First-principles data

a Si dangling bond (backed by two N and one O) with added Br near the interface of Si4O5N2 on Si(001), 4.1 Å into the amorphous Si4O5N2 from interface 1 / HSE06 (remark: one site in one model; shallow levels aren't counted; a lower structure may be missing) / single stable charge state over the full range of EF in the Si gap 0.00 e